gas-phase dissociation Me-amd⁻ → CH3NC(CH3)NCH2⁻ + H, parent molecule: the neutral radical of the N,N'-dimethylacetamidinato ligand by ωB97M-V//ωB97X-D3(BJ) (remark: not checked against measurements) => dissociation energy at 0 K 3.30 eV
gas-phase dissociation Hf(NMe2)(OMe)⁻ → Hf(NMe2) + OCH3⁻ by ωB97M-V//ωB97X-D3(BJ) (remark: not checked against measurements; more diffuse functions might bind the anion more) => dissociation energy at 0 K 3.66 eV
OsO<sub>2</sub>⁻ + F dissociation channel of isolated OsO<sub>2</sub>F⁻ by ωB97M-V//ωB97X-D3(BJ) (remark: not checked against measurements) => dissociation energy at 0 K 4.68 eV
the gas-phase dissociation Ga(OMe)3⁻ → Ga(OMe)2⁻ + OCH3 by ωB97M-V//ωB97X-D3(BJ) (remark: not checked against measurements) => dissociation energy at 0 K 2.12 eV
the gas-phase dissociation Rh(MeCp)(C4H6)⁻ (rearranged) → Rh(C4H6)⁻ + MeCp, ligand: butadiene by ωB97M-V//ωB97X-D3(BJ) (remark: not checked against measurements; a ground state's spin is unsure; the ion is at best metastable) => dissociation energy at 0 K 3.59 eV
the gas-phase dissociation RuCp(allyl)(CO)⁻ (rearranged) → RuCp(CO) + allyl⁻ by ωB97M-V//ωB97X-D3(BJ) (remark: not checked against measurements; the ion is at best metastable) => dissociation energy at 0 K 2.98 eV
fragmentation of gaseous BCl<sub>3</sub>(OH<sub>2</sub>)⁺ to BCl<sub>2</sub>(OH<sub>2</sub>)⁺ and a neutral Cl atom by ωB97M-V//ωB97X-D3(BJ) (remark: not checked against measurements) => dissociation energy at 0 K 0.40 eV
gas-phase dissociation Ta(SiH3)Cl4⁺ (rearranged) → TaCl4 + SiH3⁺ by ωB97M-V//ωB97X-D3(BJ) (remark: not checked against measurements) => dissociation energy at 0 K 1.96 eV
gas-phase dissociation TiCpF3⁺ → TiF3 + Cp⁺ by ωB97M-V//ωB97X-D3(BJ) (remark: not checked against measurements) => dissociation energy at 0 K 1.92 eV
SiCl<sub>3</sub>⁺ formation by elimination of neutral SiCl<sub>2</sub> from gas-phase Si(SiCl<sub>3</sub>)Cl<sub>2</sub>⁺ by ωB97M-V//ωB97X-D3(BJ) (remark: not checked against measurements) => dissociation energy at 0 K 1.72 eV
gas-phase dissociation ZrCl2(NEtMe)⁻ → ZrCl2⁻ + NEtMe by ωB97M-V//ωB97X-D3(BJ) (remark: not checked against measurements) => dissociation energy at 0 K 3.34 eV
unimolecular decomposition IrOBr<sub>2</sub>⁻ → O⁻ + IrBr<sub>2</sub> in vacuum by ωB97M-V//ωB97X-D3(BJ) (remark: not checked against measurements; unsure, as CCSD(T) disagrees) => dissociation energy at 0 K 5.52 eV
gas-phase dissociation GeCl2(NMe2)⁻ → GeCl(NMe2)⁻ + Cl by ωB97M-V//ωB97X-D3(BJ) (remark: not checked against measurements) => dissociation energy at 0 K 4.49 eV
gas-phase dissociation 2-C5F8⁻ → CF3CCCF2⁻ + CF3, parent molecule: octafluoro-2-pentyne by ωB97M-V//ωB97X-D3(BJ) (remark: not checked against measurements) => dissociation energy at 0 K 2.42 eV
the gas-phase dissociation TiH2⁻ → TiH⁻ + H by ωB97M-V//ωB97X-D3(BJ) (remark: not checked against measurements; a ground state's spin is unsure) => dissociation energy at 0 K 2.62 eV
the gas-phase dissociation Ru(EtCp)Et⁺ → Ru(EtCp) + C2H5⁺ by ωB97M-V//ωB97X-D3(BJ) (remark: not checked against measurements) => dissociation energy at 0 K 4.73 eV